Calculated properties

When the (110) surface of TiMnRuAl (F-43m) (6.3 Å film) is calculated with PET-OMat-S (machine-learned potential), the surface energy γ is 2.1 J/m^2.
When a (1 0 1) slab of Hf$_8$Al (I4/mmm, No. 139) (7.8 Å film) is calculated with GGA-PBEsol, the surface energy γ is 2.1 J/m^2.
When the (001) surface of Ni4Al (Imma) (5.9 Å film) is calculated with optPBE-vdW (remark: doubtful: it includes the strain energy of another functional's geometry), the surface energy γ is 2.0 J/m^2.
We ran SevenNet-0 (machine-learned potential) on a (1 0 1) slab of CaCu$_8$As$_4$ (I4/m, No. 87) (3.6 Å film) and found that its surface energy γ is 0.8 J/m^2.
We ran r2SCAN+SOC on the (110) surface of MgLa2Al (Fm-3m) (5.4 Å film) and found that its surface energy γ is 0.9 J/m^2.
We ran HSE06 on a (0 0 1) slab of Sr$_2$NbN$_3$ (C2/c, No. 15) (6.2 Å film) and found that its surface energy γ is 0.9 J/m^2.
We ran r²SCAN on a (1 1 1) slab of Hf$_6$Zr$_2$N (Fm$\bar{3}$m, No. 225) (15.4 Å film) and found that its surface energy γ is 1.9 J/m^2.
When a (1 1 0) slab of Mg$_4$AgGa$_5$ (P4/mmm, No. 123) (4.2 Å film) is calculated with GGA-PBEsol, the surface energy γ is 0.8 J/m^2.
We ran WC on a (1 0 0) slab of TiVC (I$\bar{4}$m2, No. 119) (8.2 Å film) (remark: doubtful: it includes the strain energy of another functional's geometry) and found that its surface energy γ is 2.3 J/m^2.
When a (10$\bar{1}$0) slab of Sc$_3$Ru$_2$Ir (P$\bar{3}$m1, No. 164) (3.9 Å film) is calculated with HSEsol (remark: doubtful: it includes the strain energy of another functional's geometry), the surface energy γ is 2.3 J/m^2.
We ran PET-OMat-S (machine-learned potential) on a (1 0 0) slab of TaFeSi (Pnma, No. 62) (9.2 Å film) and found that its surface energy γ is 3.0 J/m^2.
When a (1 1 0) slab of Y$_4$CoPd (C2/c, No. 15) (12.7 Å film) is calculated with MACE-MPA-0 (machine-learned potential), the surface energy γ is 0.7 J/m^2.
When a (1 0 0) slab of YRh$_2$B$_2$C (I4/mmm, No. 139) (5.6 Å film) is calculated with r2SCAN+SOC, the surface energy γ is 2.1 J/m^2.
When a (11$\bar{2}$0) slab of ScAgGe (P$\bar{6}$m2, No. 187) (10.8 Å film) is calculated with optPBE-vdW (remark: doubtful: it includes the strain energy of another functional's geometry), the surface energy γ is 1.2 J/m^2.
When a (1 0 0) slab of Pd$_3$Sn (I4/mmm, No. 139) (4.1 Å film) is calculated with HSE06 (remark: doubtful: it includes the strain energy of another functional's geometry), the surface energy γ is 1.3 J/m^2.
When a (0 0 1) slab of germanium dioxide (C2/m, No. 12) (10.5 Å film) is calculated with GGA-PBEsol, the surface energy γ is 0.6 J/m^2.
When a (1 1 0) slab of YGe$_3$ (Cmcm, No. 63) (3.9 Å film) is calculated with GGA-PBEsol, the surface energy γ is 1.1 J/m^2.
When a (1 1 0) slab of RuPtNi$_2$ (P4/mmm, No. 123) (5.6 Å film) is calculated with WC (remark: doubtful: it includes the strain energy of another functional's geometry), the surface energy γ is 2.9 J/m^2.
When a (1 1 0) slab of BaCd$_2$ (Imma, No. 74) (6.6 Å film) is calculated with GGA-PBEsol, the surface energy γ is 0.7 J/m^2.
We ran GGA-PBEsol on a (1 1 0) slab of PdAgZnIn (F$\bar{4}$3m, No. 216) (4.5 Å film) and found that its surface energy γ is 0.9 J/m^2.
When the (101) surface of MoRh3Zn2 (P4/mmm) (8.2 Å film) is calculated with PET-OMat-S (machine-learned potential), the surface energy γ is 2.0 J/m^2.
When a (10$\bar{1}$0) slab of RuRh$_2$Ga$_3$ (P$\bar{3}$m1, No. 164) (11.0 Å film) is calculated with HSE06 (remark: doubtful: it includes the strain energy of another functional's geometry), the surface energy γ is 2.2 J/m^2.
When a (10$\bar{1}$0) slab of CoPtCu$_4$ (P$\bar{3}$m1, No. 164) (4.5 Å film) is calculated with LDA (remark: doubtful: it includes the strain energy of another functional's geometry), the surface energy γ is 2.5 J/m^2.
When a (1 1 0) slab of super-Cmcm indium antimonide (8.7 Å film) is calculated with GGA-PBEsol (remark: doubtful: the cells may differ in a second way, such as a distortion that only some of them made, so their differences needn't come from the stated change), the surface energy γ is 0.6 J/m^2.
When a (0 1 0) slab of CaMg$_2$Cu$_2$ (Cmc2$_1$, No. 36) (9.0 Å film) is calculated with HSE06 (remark: doubtful: it includes the strain energy of another functional's geometry), the surface energy γ is 0.6 J/m^2.
When a (10$\bar{1}$0) slab of tin(II) bromide (P6$_3$/m, No. 176) (14.3 Å film) is calculated with PET-OMAD-S (machine-learned potential), the surface energy γ is 0.1 J/m^2.
We ran r2SCAN+rVV10 on a (0 0 1) slab of BiGaO$_3$ (P2$_1$/c, No. 14) (3.8 Å film) and found that its surface energy γ is 0.5 J/m^2.
When a (0 0 1) slab of perovskite calcium iridate (5.3 Å film) is calculated with GGA-PBEsol, the surface energy γ is 1.4 J/m^2.
When a (0 0 1) slab of Nb$_2$B$_3$ (Cmcm, No. 63) (4.7 Å film) is calculated with optPBE-vdW (remark: doubtful: it includes the strain energy of another functional's geometry), the surface energy γ is 3.2 J/m^2.
When a (11$\bar{2}$0) slab of TaSnSe$_2$ (P$\bar{6}$m2, No. 187) (5.1 Å film) is calculated with r²SCAN, the surface energy γ is 0.9 J/m^2.
We ran HSE06 on a (1 1 0) slab of Cd$_2$ZnSe$_3$ (Cmc2$_1$, No. 36) (8.2 Å film) and found that its surface energy γ is 0.3 J/m^2.
We ran PBEsol+D3(BJ) on a (11$\bar{2}$0) slab of magnesium nitride (R$\bar{3}$c, No. 167) (10.8 Å film) (remark: doubtful: it includes the strain energy of another functional's geometry) and found that its surface energy γ is 2.1 J/m^2.